First-principles data

Formula; Symmetry; System; Method; D(E) averaged from about 0.2 eV below to about 0.2 eV above E_F [states/eV per atom]
RuIr3Ni2Si3; P3m1; -3% uniaxial strain along [0001], other dimensions held; LDA; 0.671